Simulation summary

LMBJ predicts that B8N2AsP3Sb2 (C2) has a mean electron mass of 0.31 m_e.

LAK predicts that vacancy-ordered double perovskite Rb2SeBr6 (Fm-3m) (+2.4% uniaxial strain along [111]) (remark: doubtful) has a mean electron mass of 0.42 m_e.

GGA-PBEsol gives Pb₅HgS₆ (C2/m) (ε_biax = -1.6% in the (001) plane) a mean electron mass of 0.20 m_e.

HSE06+D3(BJ) predicts that α-nitrogen (N) (-3.6% axial strain along [110] at fixed cross-section) has a mean electron mass of 1.47 m_e.

vdW-DF2 predicts that chalcopyrite cadmium silicon arsenide (ε_biax = -0.75% in the (100) plane) has a mean electron mass of 0.04 m_e.

MS1 predicts that RaSrSTe (R3m) (on the lattice of BaSrSTe) has a mean electron mass of 0.42 m_e.

r2SCAN+D3(BJ) predicts that HgHO (C2/m) has a mean electron mass of 0.26 m_e.

GGA-PBEsol gives monoclinic CaGe₂O₅ a mean electron mass of 0.34 m_e.